## defect chalcopyrite ZnGa2Te4 (I-4)
r2SCAN+rVV10 shifted to the HSE06 gap results
n_⊥c (λ = 589 nm): 3.49
refractive index at 589 nm for light polarized along c: 3.53

## Cr1 O7 P2 Zn1 (P-1)
r2SCAN+U shifted to the HSE06 gap results
n (λ = 589 nm, E at 10° to c): 1.69
refractive index for 589 nm light polarised at an angle of 42° to the b-axis: 1.72
refractive index at 589 nm for light polarized at 41° to a: 1.73

## Cs1 Cu3 Dy2 S5 (Cmcm)
r2SCAN shifted to the HSE06 gap results
n (E ∥ a, λ = 589 nm): 2.77
n_b(589 nm): 2.78
refractive index at 589 nm for light polarized along c: 2.86

## C12H12ErNaO12 (C222_1)
r2SCAN+rVV10 shifted to the HSE06 gap results
n (E ∥ a, λ = 589 nm): 1.73
n_b(589 nm): 1.83
refractive index at 589 nm for light polarized along c: 1.58

## TlIn2NpI6 (R3)
r2SCAN+rVV10 shifted to the HSE06 gap results
n_⊥c (λ = 589 nm): 2.25
refractive index at 589 nm for light polarized along c: 2.21

## Ba3Cu2PuO9 (C2/m)
r2SCAN shifted to the HSE06 gap results
refractive index at 589 nm for light polarized at 6° to a: 3.09
refractive index at 589 nm for light polarized nearly perpendicular to the ab plane: 3.59
n_b(589 nm): 4.57

## Bi3 Ca6 P1 (C2/m)
r2SCAN shifted to the HSE06 gap + SOC results
refractive index at 589 nm for light polarized at 47° to a: 3.92
n_b(589 nm): 3.98
n (λ = 589 nm, E at 14° to c): 4.10

## C6H6AgLiN4 (P2_1/c)
r2SCAN+rVV10 shifted to the HSE06 gap results
n (λ = 589 nm, E at 35° to c): 1.63
refractive index at 589 nm for light polarized at 32° to a: 1.67
n_b(589 nm): 1.71

## At1 H1 Yb1 (P4/nmm)
r2SCAN shifted to the HSE06 gap + SOC results
n_⊥c (λ = 589 nm): 3.11
refractive index at 589 nm for light polarized along c: 2.90

## K2InI3 (Immm)
r2SCAN+rVV10 shifted to the HSE06 gap results
n (E ∥ a, λ = 589 nm): 2.07
n_b(589 nm): 2.24
refractive index at 589 nm for light polarized along c: 2.07

## Lu1 Mo2 Na1 O8 (I-4)
r2SCAN shifted to the HSE06 gap results
n_⊥c (λ = 589 nm): 2.22
refractive index at 589 nm for light polarized along c: 2.13

## C17H15ClO (P-1)
r2SCAN+rVV10 shifted to the HSE06 gap results
refractive index at 589 nm nearly normal to the ac plane: 1.60
refractive index at 589 nm for light polarized at 18° to a: 1.93
n (λ = 589 nm, E at 28° to c): 2.43

## Br5 Cs1 Li1 Y1 (C2/c)
r2SCAN+rVV10 shifted to the HSE06 gap results
n (λ = 589 nm, E at 13° to c): 1.76
refractive index at 589 nm for light polarized at 33° to a: 1.78
n_b(589 nm): 1.78

## Rb2Fe(SO4)2·6H2O (P2_1/c)
r2SCAN+U shifted to the HSE06 gap results
index of refraction at 589 nm approximately perpendicular to the bc-plane: 1.52
n_b(589 nm): 1.53
n (λ = 589 nm, E at 8° to c): 1.54
observed: refractive index = 1.4815 (Tutton's salt, at 589 nm, least principal value)

## Bi1 Ca1 F1 S2 (P4/nmm)
r2SCAN+rVV10 shifted to the HSE06 gap results
n_⊥c (λ = 589 nm): 4.28
refractive index at 589 nm for light polarized along c: 2.80

## C22H24CuN6O10 (P-1)
r2SCAN+rVV10 shifted to the HSE06 gap results
n (λ = 589 nm, E at 25° to c): 1.51
refractive index for 589 nm light polarised at an angle of 25° to the b-axis: 1.74
refractive index at 589 nm for light polarized at 47° to a: 1.80

## Ag2 F7 Pb2 Rb1 (Immm)
r2SCAN shifted to the HSE06 gap results
n (E ∥ a, λ = 589 nm): 1.79
n_b(589 nm): 1.85
refractive index at 589 nm for light polarized along c: 1.80

## P2 Rh1 Si3 (P1)
r2SCAN shifted to the HSE06 gap results
n (λ = 589 nm, E at 26° to c): 4.30
refractive index at 589 nm for light polarized at 20° to a: 4.57
refractive index for 589 nm light polarised at an angle of 20° to the b-axis: 4.90

## Li2 Mg3 O6 Pb1 (C2/m)
r2SCAN shifted to the HSE06 gap results
n_b(589 nm): 1.92
index of refraction at 589 nm approximately perpendicular to the bc-plane: 1.93
n (λ = 589 nm, E at 7° to c): 1.98

## C28H20CoN8O12 (C2)
r2SCAN+rVV10 shifted to the HSE06 gap results
refractive index at 589 nm for light polarized at 45° to a: 1.61
n_b(589 nm): 1.81
n (λ = 589 nm, E at 30° to c): 1.87

## C6H8O4Zn (P-1)
r2SCAN+rVV10 shifted to the HSE06 gap results
refractive index for 589 nm light polarised at an angle of 27° to the b-axis: 1.56
n (λ = 589 nm, E at 23° to c): 1.61
refractive index at 589 nm for light polarized at 38° to a: 1.69

## C18H12Br2 (P2_1/c)
r2SCAN+rVV10 shifted to the HSE06 gap results
n (λ = 589 nm, E at 5° to c): 2.08
n_b(589 nm): 2.51
index of refraction at 589 nm approximately perpendicular to the bc-plane: 2.51

## BaSr3Sn2 (Pmc21)
r2SCAN shifted to the HSE06 gap results
n (E ∥ a, λ = 589 nm): 3.60
n_b(589 nm): 3.88
refractive index at 589 nm for light polarized along c: 3.60

## MgSnTeO6 (P-31c)
r2SCAN shifted to the HSE06 gap results
n_⊥c (λ = 589 nm): 1.98
refractive index at 589 nm for light polarized along c: 1.95

## Cs1 O8 (Immm)
r2SCAN+rVV10 shifted to the HSE06 gap results
n (E ∥ a, λ = 589 nm): 3.29
n_b(589 nm): 7.50
refractive index at 589 nm for light polarized along c: 1.72

## C5H6N2OS (P2_1/c)
r2SCAN+rVV10 shifted to the HSE06 gap results
refractive index at 589 nm for light polarized at 41° to a: 1.59
n_b(589 nm): 2.06
n (λ = 589 nm, E at 41° to c): 2.11

## As4 In2 Sn1 Zn1 (I-42m)
r2SCAN+rVV10 shifted to the HSE06 gap results
n_⊥c (λ = 589 nm): 4.09
refractive index at 589 nm for light polarized along c: 4.07

## B1 Cl1 Eu1 F4 (Pmn2_1)
r2SCAN shifted to the HSE06 gap results
n (E ∥ a, λ = 589 nm): 1.60
n_b(589 nm): 1.59
refractive index at 589 nm for light polarized along c: 1.59

## UB2O6 (C2/c)
r2SCAN+rVV10 shifted to the HSE06 gap results
n (E ∥ a, λ = 589 nm): 1.74
n_b(589 nm): 1.78
refractive index at 589 nm normal to the ab plane: 1.84

## C7H3Br2NO (P-1)
r2SCAN+rVV10 shifted to the HSE06 gap results
refractive index at 589 nm for light polarized at 36° to a: 1.57
refractive index for 589 nm light polarised at an angle of 41° to the b-axis: 2.07
n (λ = 589 nm, E at 40° to c): 2.16

## Ba1 Ce1 Cl6 Li1 (P-31c)
r2SCAN+U shifted to the HSE06 gap results
n_⊥c (λ = 589 nm): 1.62
refractive index at 589 nm for light polarized along c: 1.61

## MgAl2Te3Se (P1)
r2SCAN+rVV10 shifted to the HSE06 gap results
refractive index for 589 nm light polarised at an angle of 25° to the b-axis: 2.65
refractive index at 589 nm for light polarized at 3° to a: 2.66
n (λ = 589 nm, E at 56° to c): 2.69